DFT results

| Formula | Space group | System | Theory | Result |
|---|---|---|---|---|
| C$_{7}$H$_{7}$NO$_{3}$S | P$\bar{1}$, No. 2 | - | r²SCAN+D3(BJ) | maximum first-shell bond length around nitrogen 1.230 Å |
| C$_{5}$H$_{5}$NTe$_{3}$ | P$\bar{1}$, No. 2 | at 3 GPa | rVV10 | maximum first-shell bond length around nitrogen 1.382 Å; relative volume change -13.32 % |